First-principles data

DFT-PBE gives A15 PbNb3 (remark: doubtful: the average over energy may be far from the value at the Fermi level itself, and can even change the other way) a density of states within about 0.2 eV of the Fermi level of 1.402 states/eV per atom.
AM05 predicts that rock-salt GeC [Fm-3m] has a density of states within about 0.2 eV of the Fermi level of 0.422 states/eV per atom and a mean Fermi velocity of 7.035 10⁵ m/s.
DFT-PBE predicts that InSb [P4/mmm] (initial structure: P4/mmm) has a density of states within about 0.2 eV of the Fermi level of 0.543 states/eV per atom and a mean Fermi velocity of 9.496 10⁵ m/s.
DFT-PBE predicts that NiCo2Mo2Si4 [P3m1] has a density of states within about 0.2 eV of the Fermi level of 0.498 states/eV per atom.
r²SCAN+SOC predicts that InCu2Ag [F-43m] (P = 8 GPa) has a density of states within about 0.2 eV of the Fermi level of 0.246 states/eV per atom and a mean Fermi velocity of 13.61 10⁵ m/s.
DFT-PBEsol gives VZrN2 [Pmm2] a density of states within about 0.2 eV of the Fermi level of 0.749 states/eV per atom, a mean Fermi velocity of 2.248 10⁵ m/s, a spin polarisation near the Fermi level of -6.52 % and a largest spin moment on one atom of 0.131 μB.
RPBE+D3 predicts that SnInNa2 [P63/mmc] has a density of states within about 0.2 eV of the Fermi level of 0.515 states/eV per atom.
DFT-PBE predicts that Nb4CNS2 [P-3m1] (shear strain of +3.6% between the [1-100] and [0001] directions) has a density of states within about 0.2 eV of the Fermi level of 0.552 states/eV per atom, an energy relative to the unstrained cell of 5.231 meV/atom and a shear stress of 3.311 GPa.
r²SCAN+SOC gives CdLi3 [Fm-3m] (lattice parameters set to Li3Pt values) a density of states within about 0.2 eV of the Fermi level of 0.353 states/eV per atom and a mean Fermi velocity of 9.037 10⁵ m/s.
DFT-PBE predicts that FeS [P63/mmc] has a density of states within about 0.2 eV of the Fermi level of 1.037 states/eV per atom, a mean Fermi velocity of 2.531 10⁵ m/s and a spin polarisation near the Fermi level of -15.07 %.
DFT-r2SCAN gives TiMo3CN3 [P3m1] (+0.8% biaxial strain in the (0001) plane) a density of states within about 0.2 eV of the Fermi level of 0.320 states/eV per atom, an energy relative to the unstrained cell of 2.774 meV/atom and a mean in-plane stress, positive in tension of 5.575 GPa.
DFT-PBEsol gives face-centered cubic Mo a density of states within about 0.2 eV of the Fermi level of 1.200 states/eV per atom and a mean Fermi velocity of 5.668 10⁵ m/s.
MS2 gives SbGaB2N4 [Amm2] a density of states within about 0.2 eV of the Fermi level of 0.096 states/eV per atom.
RPBE predicts that SiSn [P-3m1] (remark: doubtful) has a density of states within about 0.2 eV of the Fermi level of 0.274 states/eV per atom.
rVV10 gives ZrSe2 [I41/amd] a density of states within about 0.2 eV of the Fermi level of 0.093 states/eV per atom, a shear modulus (Hill average) of 29.21 GPa, a Young's modulus (Hill average) of 72.16 GPa, an energy relative to the P21/c structure of 52.46 meV/atom, a Poisson's ratio (Hill average) of 0.235 and a longitudinal speed of sound in a polycrystal of 4.067 km/s.
DFT-PBEsol gives MoCoSr2O6 [Fm-3m] (P = 2 GPa) (remark: doubtful) a density of states within about 0.2 eV of the Fermi level of 0.386 states/eV per atom, a spin polarisation near the Fermi level of -90.26 % and a largest spin moment on one atom of 2.570 μB.
DFT-PBE gives AlGaCo2 [P4/mmm] (+0.8% biaxial strain parallel to (100)) a density of states within about 0.2 eV of the Fermi level of 0.542 states/eV per atom, a mean Fermi velocity of 2.538 10⁵ m/s, an energy relative to the unstrained cell of 1.068 meV/atom and a mean in-plane stress, positive in tension of 1.941 GPa.
DFT-PBE gives Hg2SeTe [R-3m] a density of states within about 0.2 eV of the Fermi level of 0.589 states/eV per atom and a mean Fermi velocity of 5.943 10⁵ m/s.
DFT-PBEsol predicts that a freestanding sheet of TaSSe (in-plane strain: +1%, biaxial) has a density of states within about 0.2 eV of the Fermi level of 0.796 states/eV per atom, an energy relative to the unstrained cell of 2.643 meV/atom and a mean in-plane stress, positive in tension of 1.448 N/m.
DFT-PBE predicts that Ga4P3N [P-43m] (remark: doubtful) has a density of states within about 0.2 eV of the Fermi level of 0.023 states/eV per atom.
DFT-PBE gives B82 InNi2 (remark: doubtful) a density of states within about 0.2 eV of the Fermi level of 0.662 states/eV per atom.
SCAN gives Cu3Au-type Ir3V a density of states within about 0.2 eV of the Fermi level of 0.456 states/eV per atom and a mean Fermi velocity of 5.417 10⁵ m/s.
PBEsol+U gives VLuO3 [Pm-3m] (lattice parameters set to PrVO3 values) a density of states within about 0.2 eV of the Fermi level of 0.581 states/eV per atom.
DFT-PBEsol predicts that Co3Ti3Si2Ge [P-6] has a density of states within about 0.2 eV of the Fermi level of 0.780 states/eV per atom and a largest spin moment on one atom of 0.000 μB.
DFT-r2SCAN gives W2NbTaC4 [P2/m] (-0.5% biaxial strain parallel to (100)) a density of states within about 0.2 eV of the Fermi level of 0.384 states/eV per atom, an energy relative to the unstrained cell of 1.043 meV/atom and a mean in-plane stress, positive in tension of -3.051 GPa.
PBE+SOC predicts that TiWAl2 [Pmmm] has a density of states within about 0.2 eV of the Fermi level of 0.527 states/eV per atom and a mean Fermi velocity of 3.945 10⁵ m/s.
PBE+D3(BJ) predicts that Pt3S2Se4 [C2/m] (ordered, space group C2/m, 50% unlike pairs) (remark: doubtful) has a density of states within about 0.2 eV of the Fermi level of 0.174 states/eV per atom.
DFT (LDA) predicts that Sn [Fm-3m] has a density of states within about 0.2 eV of the Fermi level of 0.512 states/eV per atom and a mean Fermi velocity of 15.53 10⁵ m/s.
DFT-PBE predicts that Ni3FeSi2 [P-3m1] has a density of states within about 0.2 eV of the Fermi level of 0.575 states/eV per atom, a spin polarisation near the Fermi level of -4.55 % and a largest spin moment on one atom of 1.034 μB.
DFT-PBEsol predicts that LaIr3Si2 [P6/mmm] (-3% biaxial strain in the (0001) plane) (remark: doubtful) has a density of states within about 0.2 eV of the Fermi level of 0.368 states/eV per atom.
SCAN gives TaHfCSi [R3m] a density of states within about 0.2 eV of the Fermi level of 0.603 states/eV per atom and a mean Fermi velocity of 4.240 10⁵ m/s.
PBE+D3 gives Mg [Im-3m] a density of states within about 0.2 eV of the Fermi level of 0.380 states/eV per atom and an energy relative to the hcp structure of 34.07 meV/atom.